At the r2SCAN ΔSCF on r2SCAN+rVV10 geometries level, an F atom (bonded to C, and to Ta of the surface) of intact adsorbed hexafluorobutadiene on bare, distorted (100) surface of cubic TaN (adsorption density 0.65 nm⁻²) (remark: its lab check passed, but had no case like this; the thin slab distorts; the surface is metastable, as it has a lower form; the slab is probably too thin, so it may be 0.4 eV off; at best metastable, as a reacted form is lower) shows a core-level F 1s binding energy (from the Fermi level, calibrated to one measured line) of 686.58 eV.